Simulation summary

formula; system; theory; remark; nuclear quadrupole coupling constant C_Q of ¹⁷O [MHz]
amorphous InGaZnO4 (a-InGaZnO4); "O atom (bonded to 2 In and 2 Zn; 3.99 Å from the defect) at an O vacancy holding one H (charge -1; as H on metal; the missing O was bonded to 1 In, 1 Ga and 1 Zn; nearest metals In at 1.5 Å, Ga at 1.6 Å, Ga at 2.6 Å, Ga at 3.5 Å and Ga at 3.6 Å)"; HSE06 on r2SCAN geometries; "such values missed their lab check; a learned potential made the glass; the structure isn't a minimum in HSE06; metals trap two of the electrons, and in HSE06 such forms are almost never as stable as charge +1"; 2.21